Simulation summary

We ran r2SCAN on Cl trapped at a vacancy of Mo in MoSi2 (molybdenum silicide) in I4/mmm (Cl next to 5 Si) (remark: not checked against measurements) and found that its binding energy Eb between the vacancy and the Cl interstitial (zero-point vibrations omitted, positive if binding is favourable) is 5.82 eV and its interstitial Cl–vacancy binding energy including zero-point energy (positive = attractive) is 5.84 eV.
When Cl trapped at a vacancy of N in TiAlN2 (titanium aluminum nitride) in I41/amd (Cl next to 3 Al and 3 Ti and 2 N) is calculated with r2SCAN (remark: not checked against measurements; the small cell strains the interstitial, raising its energy), the binding energy Eb between the vacancy and the Cl interstitial (zero-point vibrations omitted, positive if binding is favourable) is 6.42 eV and the interstitial Cl–vacancy binding energy including zero-point energy (positive = attractive) is 6.42 eV.